Computed values

Compound, Case, Theory, Remark, Result
"wurtzite GaN alloyed with Zn and Hf at 8.33% and 8.33% of the cation sites, respectively", "(0001) film at 0% biaxial strain, one quasi-random Ga40Zn4Hf4N48 cell", r2SCAN+rVV10, -, effective coordination of Ga atoms 4.0; mean bond distance of Ga to its bonded neighbours 1.948 Å; effective coordination of Zn atoms 4.0; mean bond distance of Zn to its bonded neighbours 2.033 Å; effective coordination of Hf atoms 4.0; mean bond distance of Hf to its bonded neighbours 2.039 Å
HfCl4 adsorbed on fluorinated monoclinic HfO2(001) with 7.6 bridging F per nm², "coverage 0.95 per nm², intact", r2SCAN+rVV10, "one of several forms of this termination; the surface is metastable, as it has a lower form", closest bonding distance of adsorbate Cl to surface Hf 2.62 Å; closest bonding distance of adsorbate Hf to surface F 2.49 Å; closest bonding distance of adsorbate Hf to surface O 2.06 Å; largest change in Hf-Cl bond length on adsorption 0.209 Å